Computed values

r²SCAN gives CaMgIrH5 (P4/nmm) a calculated density of 5.25 g/cm3, a decomposition energy (negative if stable) of 13 meV atom⁻¹ and a cohesive energy of 3.39 eV atom⁻¹.

GGA-PBE predicts that Nd3Tl (#221) has a calculated density of 8.45 g/cm3, a decomposition energy (negative if stable) of 5 meV atom⁻¹ and an electronic DOS g(EF) of 1.60 per eV per atom.